V4BiNaO12 [P-1], at 5 GPa by PBE0 -> calculated band gap Eg 3.19 eV